Calculated properties

Crystal; Symmetry; Method; Result
C8H8Cl4N4Pt; Cmce; r²SCAN+rVV10; "minimum C–H interatomic distance 1.08 angstrom; minimum C–N interatomic distance 1.33 angstrom; minimum Pt–N interatomic distance 2.04 angstrom; minimum Pt–Cl interatomic distance 2.33 angstrom"
Sr2Pd15Au2; R-3m; DFT (r2SCAN); "unscreened Drude ħω_p 2.89 eV; lowest bare plasma energy over all polarisations 2.55 eV; lowest plasmon energy ħω_pl 7.47 eV; plasmonic figure of merit −ε′/ε″ at 633 nm 0.49; solar energy absorption of an opaque layer 35 %; visible light transmittance of a 10 nm film 29 %"
Mn2GaC MAX phase; P63/mmc; DFT (r2SCAN); "Mn 3d electron count per atom (filled states) 5.6; band center ε_3d − EF of occupied Mn states -2.92 eV; Ga 4s electron count per atom (filled states) 1.2; band center ε_4s − EF of occupied Ga states -6.86 eV; Ga 4p electron count per atom (filled states) 2.4; band center ε_4p − EF of occupied Ga states -3.96 eV"
Sr2ZrGeO6; Fm-3m; DFT (r2SCAN); "electron density-of-states effective mass 2.5 m₀; 300 K effective density of conduction-band states NC 1e+20 per cm³; gap to the next-higher conduction band 0.00 eV; hole eff. mass 1.9 m₀; DOS effective mass m*_DOS (holes) 5.4 m₀; VB effective density of states at 300 K 3.1e+20 per cm³"